First-principles data

Mo in Im-3m, randomly placed interstitial O atoms, 3.0 per 100 lattice sites
functional: DFT-PBEsol
r.m.s. atomic displacement √⟨u²⟩ relative to the lattice sites: 0.11 Å
largest principal strain against the perfect crystal at equal volume (in any cell, uncertain by up to 2 points): 0.6 %
average interstitial–Mo coordination number: 5.7

α-quartz SiO2 in P3221, substitutional Cu impurity at the Si site, charge 0, spin 3/2, about C2 symmetry, nucleus: Si with 4 O at 1.61 to 1.63 Å, 3.11 Å from the atom with the most spin, mean of 2 alike, the lower in isotropic coupling's size of 2 such
functional: DFT-HSE06
remark: the isotropic part lacks core polarization
²⁹Si Fermi contact term: 0.41 MHz
anisotropic ²⁹Si hyperfine constant b (A∥ = a + 2b): -0.89 MHz

peracetic acid oxidation of the Ge-H bond of the germanium model cluster GeH(GeH3)2-H in water, one-step oxidation pathway at c_etchant = 1 M, model with 3 additional explicit H₂O
functional: ωB97M-V/SMD//B3LYP-D4
remark: this method missed its lab check; B3LYP-D4 and ωB97M-V disagree, so the saddle may be misplaced; probably too high, as this functional overestimates saddles with a long O-O bond; ωB97M-V's barriers for Ge and SiGe are far above those from measured etch rates
free energy of activation ΔG_act (25 °C, max. rise from reactants or any prior minimum): 124.7 kJ mol⁻¹
per-bond log10 TST rate (rate in s⁻¹) for 1 M etchant at T = 25 °C: -9.1
Eyring log(k2/M⁻¹ s⁻¹) per bond at 25 °C and infinite dilution: -9.1

anatase-phase TiO2 with 1 Ti replaced by Ga and 1 O replaced by Cl in a cell of 8 formula units, most stable arrangement identified, P1 cell fully relaxed at 0 GPa
functional: r2SCAN+rVV10
remark: not checked against measurements
normalised weight w_O at the valence band edge: 0.68
normalised weight w_Cl at the valence band edge: 0.27
Ti character of the CBM: 0.96

wurtzite Al0.75Sc0.25N with 8.33% Y on the cation sublattice, (0001) film, -1% biaxial strain, one Al32Sc12Y4N48 SQS
functional: r2SCAN+rVV10
remark: not checked against measurements
lattice parameter a: 3.251 Å
unit-cell dimension along the c axis: 5.089 Å

a 5-layer stack of WSe2 in AbA CaC AbA BaB AbA stacking, sites lettered from the bottom, anions in capitals
functional: r2SCAN+rVV10
interlayer spacing between layers 1 and 2 from the bottom (nearest atomic planes): 3.280 Å
interlayer spacing between layers 2 and 3 from the bottom (nearest atomic planes): 3.272 Å
interlayer spacing between layers 3 and 4 from the bottom (nearest atomic planes): 3.259 Å
interlayer spacing between layers 4 and 5 from the bottom (nearest atomic planes): 3.266 Å

4H-SiC, carbon divacancy, 4H polytype, charge +1, spin 1/2, on the hexagonal site of C and the quasi-cubic site of C, about Cs symmetry, nucleus: Si with 2 C at 2.02 to 2.03 Å and 3 Si at 2.38 to 2.64 Å, 2.62 Å from the atom with the most spin
functional: DFT-HSE06
remark: the isotropic part lacks core polarization
²⁹Si principal hyperfine coupling constant (smallest in magnitude): 84.0 MHz
²⁹Si principal hyperfine coupling constant (intermediate in magnitude): 104 MHz
²⁹Si HF tensor principal value Aii (largest in magnitude): 115 MHz

the first transition state in the aqueous cleavage of the Ge-Si bond of Ge(SiH3)(OH)2-SiH3 (a cluster model of SiGe) by F⁻, 6 further explicit waters, etchant at 1 mol/L, direct path with no adduct; at this point: Ge-F forms and Ge-Si breaks
functional: B3LYP-D4/C-PCM
Ge(central)–Si(leaving) bond length: 3.705 Å
absolute value of the imaginary frequency: 37 1/cm
d(Ge–F) of the forming bond: 1.808 Å
angle between the forming bond and the leaving-group bond: 158 degrees

gas-phase reaction GeCl2(py) → GeCl2 + pyridine, py: pyridine
functional: a collision-limit estimate on PBE0-D3(BJ)
remark: not checked against measurements
upper limit of log10 k∞ (k∞ in s⁻¹) at 200 °C: 7.5
upper limit of log10 k∞ (k∞ in s⁻¹) at 300 °C: 9.3
upper limit of log10 k∞ (k∞ in s⁻¹) at 400 °C: 10.7

amorphous Si3N4, surface groups: 4.3 NH2/nm² + 4.3 NH/nm², tetrakis(tert-butoxo)hafnium adsorbed on a full inhibitor layer of acetylacetone (enol) (bound by Hacac + NH2* → C5H7O2* + NH3; 3.4 per nm²), surface cell area 1.16 nm², p = 10 Pa
functional: transition-state theory on ωB97M-V//r2SCAN+rVV10
remark: not checked against measurements; crowded by its periodic images; one patch of a glass that a learned potential made; the slab has a lower form; with estimated vibrations
log10 θ_mol,eq (fractional, non-reactive) at 250 °C: -6.7

glassy In2O3, In atom (bonded to 5 O; 3.96 Å from the defect) (the higher in coupling of 2 such) at an O vacancy (charge 0; the missing O was bonded to 3 In; nearest metals In at 1.9 Å, In at 2.4 Å, In at 3.1 Å, In at 3.7 Å and In at 3.8 Å)
functional: HSE06 on r2SCAN geometries
remark: such values missed their lab check, which had only other elements; a learned potential made the glass; the structure isn't a minimum in HSE06; it may ionize in a larger cell; includes a lasting rearrangement of the glass
QCC C_Q for In-115: 302 MHz

the gas-phase dissociation Rh(EtCp)(CO)2 → Rh(CO)2 + EtCp
functional: B2GP-PLYP-D3(BJ)//ωB97X-D3(BJ)
remark: not checked against measurements
bond dissociation energy D_0: 4.13 eV

wurtzite GaN with 16.7% Sc on the cation sublattice, (0001) film, +3% epitaxial strain, one Ga40Sc8N48 SQS supercell, single-domain state
functional: DFT-PBEsol
remark: the same calculation in r2SCAN+rVV10 missed its lab check
d33,eff of a clamped film along the film normal: 8.04 pm/V

Ru substituting for Hf in free-standing monolayer 1T-HfS2
functional: DFT-HSE06
remark: a hybrid suits the metal reservoir poorly; not checked against measurements
formation energy when neutral (from hcp Ru and hcp Hf): 4.97 eV

first intermediate on the reaction path for Si–O cleavage by HF2⁻(aq) in SiO2 modeled as the SiF3-OSiH3 cluster, 3 further explicit waters, etchant at 1 mol/L, associative path; at this point: adduct
functional: B3LYP-D4/C-PCM
Si(central)–O(leaving) bond length: 1.659 Å

clean (001) face of HfO2 in the monoclinic phase, surface Hf atom (bonded to 4 O, and to F of the adsorbate; 0.8 Å below the adsorbate-free surface's top heavy atom) beside reacted HF (split into F (on Hf) and H (on O)), θ = 0.95 nm⁻²
functional: PBEsol ΔSCF on r2SCAN+rVV10 geometries
remark: its lab check passed, but had no case like this; the surface is metastable, as it has a lower form; other products may be lower; less sure for a transition metal in a compound
Hf 4f7/2 chemical shift referenced to the substrate's own Hf 4f7/2 line: 0.03 eV

0.25 ML O(fcc)/Ir(111)-(2×2), surface Ir atom (bonded to H and 9 Ir, and to C of the adsorbate; 1.2 Å below the adsorbate-free surface's top heavy atom) beside intact adsorbed CH2, θ = 0.98 nm⁻²
functional: r2SCAN+rVV10
remark: partly dissociated, with a bond stretched by over 18%; at best metastable, as a reacted form is lower
bonded Ir–H distance: 1.74 Å
shortest Ir-Ir bond distance: 2.69 Å
length of the longest iridium–iridium bond: 2.76 Å
bond length between surface Ir and adsorbate C: 2.18 Å

H transfer from adsorbed SiH2Cl2 to the surface, leaving adsorbed SiHCl2, on Si-terminated C54-TiSi2(111) already bearing 3.7 N(CH3)2 per square nanometer, simulation cell of 1.36 nm² in the surface plane
functional: harmonic transition-state theory on optB88-vdW//rev-vdW-DF2
remark: the same calculation in rev-vdW-DF2 missed its lab check on clean surfaces' barriers; the layer rearranges into a higher form than its reference, and a lower one may exist
log10 of the reverse rate constant in s⁻¹ at 300 °C, per site at unit coverages: 5.4
log10(sr) at 300 °C, with sr the reactive sticking coefficient without blocking by the layer: -4.0

gaseous HOPHO
functional: ωB97M-V//ωB97X-D3(BJ)
remark: not checked against measurements
electron affinity E(optimized neutral) − E(optimized anion): 1.96 eV

Ta in Im-3m, hydrostatic tensile loading
functional: DFT-r2SCAN
lowest acoustic tensor eigenvalue ρv² at 4% average linear strain: 35.8 GPa
lowest acoustic tensor eigenvalue ρv² at 6% average linear strain: 26.9 GPa

the reaction SiHCl2* → SiCl2* + H* on Si-terminated NiSi2(111)
functional: harmonic transition-state theory on optB88-vdW//rev-vdW-DF2
remark: the same calculation in rev-vdW-DF2 missed its lab check on barriers
lg(k_fwd/s⁻¹) at 200 °C: 3.0
lg(k_fwd/s⁻¹) at 300 °C: 4.7
lg(k_fwd/s⁻¹) at 400 °C: 5.9
log10 of the reverse rate constant in s⁻¹ at 300 °C, per site at unit coverages: 6.3

the first intermediate in the aqueous cleavage of the Si-Si bond of SiH(OH)-Si on an edge of a ten-atom cage cut from silicon and capped with H, as on a (100) face (a cluster model of silicon) by HF, 3 further explicit waters, etchant at 1 mol/L, associative path; at this point: adduct
functional: B3LYP-D4/C-PCM
silicon–silicon separation along the bond to the leaving group: 2.368 Å
d(Si–F) of the new bond: 1.847 Å
angle between the newly bound group and the leaving group at the reaction center: 88 degrees

gaseous AlCl(NEtMe)⁺, singlet, rearranged, cation of: chloro(ethylmethylamido)aluminium
functional: ωB97X-D3(BJ)
E_ZPE: 3.075 eV

gas-phase reaction MgCl(NEtMe) → MgCl + NEtMe
functional: a collision-limit estimate on ωB97M(2)//PBE0-D3(BJ)
remark: not checked against measurements
upper limit of log10 k∞ (k∞ in s⁻¹) at 200 °C: -12.5
upper limit of log10 k∞ (k∞ in s⁻¹) at 300 °C: -7.1
upper limit of log10 k∞ (k∞ in s⁻¹) at 400 °C: -3.3

*HfHNCl → *HfNCl + *H on the Hf/N-terminated HfN(100) facet
functional: optB88-vdW//rev-vdW-DF2
remark: this method puts whole depositions too far uphill; the program warned about an electronic state
reaction energy at infinite separation of the adsorbed species: 0.62 eV

Re-segregated Mo(110)/3C-SiC(111) coincidence interface, Si-terminated, solute coverage 1 atom per 0.84 nm², 6:5 coincidence cell, 19.5° rotation, SiC strained 2.3% and 0.2%
functional: DFT-r2SCAN
remark: this method missed its lab check; an idealized interface, with no sites tried inside the SiC; includes a transfer of charge that parted faces wouldn't have
Rice-Wang embrittlement energy per solute atom, signed negative for embrittlers and positive for cohesion enhancers, solute ending up on the SiC fracture surface: 2.04 eV
shift in the work of separation per unit interface area due to segregation, for cleavage leaving the solute on SiC: 0.39 J/m²

amorphous InGaZnO4 at zero adsorbate coverage, lateral cell area of 1.16 nm²
functional: HSE06//r2SCAN+rVV10
remark: one patch of a glass that a learned potential made
E_HOMO of the slab (vs. vacuum level): -8.01 eV
lowest unoccupied state of the slab, referenced to the vacuum level: -4.99 eV

gamma-VH2 in Fm-3m
functional: rev-vdW-DF2
minimum H-H distance: 2.098 Å
shortest hydrogen-vanadium distance: 1.817 Å
minimum V-V distance: 2.967 Å

Se-site Cu in free-standing 2H-MoSe2 single layer
functional: r2SCAN+rVV10
remark: such values missed their lab check
donor level (0/+) above Ev: 0.38 eV
donor level (0/+) below Ec: 1.19 eV
(+1/0) charge transition level relative to the vacuum level: -5.20 eV
acceptor level (−/0) above Ev: 1.24 eV
acceptor level (−/0) below Ec: 0.33 eV
(0/-1) charge transition level relative to the vacuum level: -4.34 eV

TaN in P-6m2, WC-type phase, hydrostatically compressed to 4 GPa, then stretched along [0001], other stresses kept at their preload values, stress and strain measured from the preloaded state
functional: DFT-r2SCAN
d(Ta–N) of the most stretched bond at tensile strain ε = 0%: 2.218 Å
d(Ta–N) of the most stretched bond at tensile strain ε = 1%: 2.225 Å
d(Ta–N) of the most stretched bond at tensile strain ε = 2.5%: 2.236 Å
d(Ta–N) of the most stretched bond at tensile strain ε = 5%: 2.255 Å
d(Ta–N) of the most stretched bond at tensile strain ε = 7.5%: 2.276 Å
d(Ta–N) of the most stretched bond at tensile strain ε = 10%: 2.297 Å

an isolated pair of neutral Nb and Hg atoms, lowest electronic state found, head-on collision, by centre-of-mass energy
functional: scalar-relativistic CCSD(T)
remark: not checked against measurements
r_min(E = 1 eV): 2.286 Å
r_min(E = 3 eV): 2.088 Å
r_min(E = 10 eV): 1.813 Å
r_min(E = 30 eV): 1.533 Å
r_min(E = 100 eV): 1.229 Å
r_min(E = 300 eV): 0.979 Å

rocksalt MgO, O-site vacancy, minimum-energy configuration at every charge state
functional: DD-r2SCAN
remark: not checked against measurements
relaxation volume ΔV_rel of the +2 charge state, Fermi energy at the valence band edge: 5.9 Å^3
relaxation volume in charge state +2 with the Fermi level at the conduction band minimum: 26.6 Å^3
dE_f/dε_∥ ((001) biaxial strain, tension positive, charge state +2, EF = E_VBM): -93 meV/%
∂E_form/∂ε for [110] uniaxial loading with free lateral relaxation, tensile strain positive, charge +2, Fermi energy at the VBM: -44 meV/%